{"formula": "CoPtB2", "sg": "C2/m, No. 12", "xc": "r2SCAN", "mean separation ⟨d⟩ between platinum and its 7 closest neighbors [Å]": 2.332}
{"formula": "CoPtAl2", "sg": "P21, No. 4", "xc": "r2SCAN", "mean separation ⟨d⟩ between platinum and its 7 closest neighbors [Å]": 2.567, "mean separation ⟨d⟩ between cobalt and its 7 closest neighbors [Å]": 2.534}